formula & space group & system & experiment & functional & remark & result \\
\hline
AlGaInN$_3$ & P3m1, trigonal & (11$\bar{2}$0) surface plane, 4.9 Å thick & - & vdW-DF2 & doubtful: it includes the strain energy of another functional's geometry & specific surface energy 1.56 J m-2 \\
ordered MoAs$_{0.5}$P$_{0.5}$ & Pmn2$_1$, orthorhombic & - & - & MACE-MPA-0 (machine-learned potential) & - & compression modulus 210 GPa \\
GeO2 & - & (001) film, about 9 Å thick, with S for the outermost O & - & r²SCAN & - & electron affinity 5.35 eV \\
LiAgO & P-42m & Zn substituting for Li, 1 in 8 & - & PBE & - & length of lattice vector a 4.542 Å; unit cell dimension c 8.599 Å; mean distance between the dopant and its 2 nearest neighbours 1.820 Å; relative change in volume per atom -1.490 % \\
VNb$_4$Ta$_3$N$_8$ & Cm, monoclinic & neutral vanadium on the Nb site (site 4 of 4), pure-element reservoirs, 32-atom supercell & - & r²SCAN & - & ΔE$_f$ 0.34 eV \\
ordered NbZr$_{0.5}$Ti$_{0.5}$O$_4$ & I4/mmm, tetragonal & - & - & MACE-MPA-0 (machine-learned potential) & - & mean atomic volume 10.6 Å³/atom \\
ordered In$_{0.5}$Ga$_{0.5}$As$_{0.5}$Sb$_{0.5}$ & R3m, rhombohedral & (11$\bar{2}$0) surface plane, 8.8 Å thick & - & PBE & - & specific surface energy 0.28 J m-2 \\
Sn5S7Se3 & Cm & sheet, 1 layer & - & optB88-vdW & doubtful & effective mass of electrons 0.35 m0 \\
PtAsBr & P3m1, trigonal & isolated sheet, 4 monolayers & - & PBE+D3(BJ) & doubtful & electron affinity 4.12 eV \\
Al$_2$In$_2$AuCo & R$\bar{3}$m, rhombohedral & - & - & PET-OMat-S (machine-learned potential) & - & compression modulus 71 GPa \\
zinc-blende BP & F$\bar{4}$3m, cubic & (110) surface plane, 6.4 Å thick & bulk BP (zinc blende, F-43m): band gap 2.0 eV & AM05 & - & calculated band gap 0.53 eV \\
tetragonal LaC2 & I4/mmm & (100) surface, 3.9 Å film & - & PBE & - & WF 2.86 eV \\
InSc2GaO6 & R3 & - & - & LDA & doubtful & harmonic average of the effective mass of holes over crystal directions 2.083 m0 \\
ordered PbZr$_{0.5}$Ti$_{0.5}$O$_3$ & Pm, monoclinic & N substituting for O (next to 2 Zr), substituted fraction x = 1/18 & - & AM05 & - & total spin magnetic moment of the cell 1 Bohr magnetons; max. atomic spin moment m$_s$ 0.710 Bohr magnetons \\
PdNiGe & P$\bar{6}$2m, hexagonal & - & - & PBEsol & doubtful & density of electronic states g(E) within roughly 0.4 eV on either side of the Fermi level 0.417 states/eV per atom \\
delafossite PdCoO2 & R-3m & (11-20) surface, 5.6 Å film & - & PBE & doubtful: it includes the strain energy of another functional's geometry & specific surface energy 1.45 J m-2 \\